Computed values

Calculations on an O atom (bonded to 1 In and 3 Zn; 3.23 Å from the defect) at an O vacancy (charge 0; the missing O was bonded to 2 In and 1 Ga; nearest metals Ga at 1.5 Å, In at 1.8 Å, Zn at 3.2 Å, In at 3.3 Å and Zn at 3.4 Å) in amorphous oxide with a metal composition of In:Ga:Zn = 5:1:6 with DFT (r2SCAN) (remark: not checked against measurements; a learned potential made the glass; includes a lasting rearrangement of the glass; with the core hole its sign may differ) yield an initial-state O 1s binding-energy shift (relative to its element's mean in the defect-free film) of -0.02 eV and an initial-state O 1s binding-energy shift (relative to the same atom without the defect) of -0.18 eV.

With DFT (r2SCAN), we obtain for an O atom (neighbours Ga at 1.81 Å (which has 4 O), Ga at 1.83 Å (4 O), Zn at 2.04 Å (4 O); 2.28 Å from the defect) at an O vacancy (charge +2; the missing O was bonded to 1 Ga and 3 Zn; nearest metals Zn at 2.0 Å, Zn at 2.3 Å, Zn at 2.5 Å, Ga at 3.2 Å and Ga at 3.2 Å) in amorphous Ga-Zn-O with Ga:Zn = 1:1 (remark: not checked against measurements; a learned potential made the glass; includes a lasting rearrangement of the glass; without the cell's charged background, about 0.2 eV higher per unit of positive charge; with the core hole its sign may differ) an initial-state O 1s binding-energy shift (relative to its element's mean in the defect-free film) of 0.61 eV and an initial-state O 1s binding-energy shift (relative to the same atom without the defect) of 1.17 eV.

With DFT (r2SCAN), we obtain for an O atom (bonded to 2 In and 2 Zn; 3.24 Å from the defect) at interstitial H (charge +1; as a hydroxyl; nearest metals Zn at 2.3 Å, Ga at 2.4 Å, In at 2.5 Å, In at 2.8 Å and Zn at 3.0 Å) in amorphous InGaZnO$_{4}$ cooled from the melt at 3 K/ps (remark: not checked against measurements; a learned potential made the glass; includes a lasting rearrangement of the glass; without the cell's charged background, about 0.2 eV higher per unit of positive charge; with the core hole its sign may differ) an initial-state O 1s binding-energy shift (relative to its element's mean in the defect-free film) of 0.38 eV and an initial-state O 1s binding-energy shift (relative to the same atom without the defect) of 0.05 eV.

Calculations on an O atom (bonded to 1 In, 1 Ga and 1 Zn; 3.45 Å from the defect) at interstitial H (charge -1; as a hydroxyl; nearest metals Zn at 2.5 Å, Zn at 2.6 Å, In at 2.7 Å, In at 2.8 Å and Zn at 2.9 Å) in amorphous oxide with a metal composition of In:Ga:Zn = 1:1:4 with DFT (r2SCAN) (remark: not checked against measurements; a learned potential made the glass; it may ionize in a larger cell; metals trap two of the electrons, and in HSE06 such forms are almost never as stable as charge +1; without the cell's charged background, about 0.2 eV higher per unit of positive charge; with the core hole its sign may differ) yield an initial-state O 1s binding-energy shift (relative to its element's mean in the defect-free film) of -0.35 eV and an initial-state O 1s binding-energy shift (relative to the same atom without the defect) of -0.18 eV.

With DFT (r2SCAN), we obtain for an O atom (bonded to 1 In and 3 Zn; 3.97 Å from the defect) at an O vacancy holding one H (charge +1; as H on metal; the missing O was bonded to 2 In and 2 Zn; nearest metals In at 1.9 Å, Zn at 1.9 Å, In at 2.4 Å, Zn at 2.4 Å and Zn at 3.7 Å) in amorphous In-Ga-Zn oxide (In:Ga:Zn = 2:1:3) (remark: not checked against measurements; a learned potential made the glass; without the cell's charged background, about 0.2 eV higher per unit of positive charge; with the core hole its sign may differ) an initial-state O 1s binding-energy shift (relative to its element's mean in the defect-free film) of -0.71 eV and an initial-state O 1s binding-energy shift (relative to the same atom without the defect) of -0.06 eV.

With DFT (r2SCAN), we obtain for an O atom (bonded to 4 In; to 3 In without the defect; 2.70 Å from the defect) at interstitial H (charge -1; as H on metal; nearest metals In at 1.8 Å, In at 2.7 Å, In at 2.7 Å, In at 3.1 Å and In at 3.1 Å) in amorphous oxide with a metal composition of In:Ga:Zn = 10:1:1 (remark: not checked against measurements; a learned potential made the glass; usually not the lowest form at this charge; without the cell's charged background, about 0.2 eV higher per unit of positive charge; with the core hole its sign may differ) an initial-state O 1s binding-energy shift (relative to its element's mean in the defect-free film) of -0.06 eV and an initial-state O 1s binding-energy shift (relative to the same atom without the defect) of 0.03 eV.

Calculations on an O atom (bonded to 1 In and 2 Ga; 3.50 Å from the defect) at interstitial H (charge -1; as H on metal; nearest metals Ga at 1.7 Å, Ga at 1.8 Å, Ga at 2.3 Å, Ga at 2.8 Å and In at 3.3 Å) in amorphous In-Ga-O with In:Ga = 1:5 with DFT (r2SCAN) (remark: not checked against measurements; a learned potential made the glass; usually not the lowest form at this charge; without the cell's charged background, about 0.2 eV higher per unit of positive charge; with the core hole its sign may differ) yield an initial-state O 1s binding-energy shift (relative to its element's mean in the defect-free film) of -0.08 eV and an initial-state O 1s binding-energy shift (relative to the same atom without the defect) of -0.09 eV.

Calculations on an O atom (bonded to 3 In and 1 Zn; 3.33 Å from the defect) at interstitial H (charge +1; as a hydroxyl; nearest metals Zn at 2.5 Å, Zn at 2.5 Å, Zn at 2.5 Å, Zn at 2.6 Å and Zn at 2.7 Å) in amorphous In-Zn oxide (In:Zn = 1:3) with DFT (r2SCAN) (remark: not checked against measurements; a learned potential made the glass; without the cell's charged background, about 0.2 eV higher per unit of positive charge; with the core hole its sign may differ) yield an initial-state O 1s binding-energy shift (relative to its element's mean in the defect-free film) of 0.27 eV and an initial-state O 1s binding-energy shift (relative to the same atom without the defect) of 0.04 eV.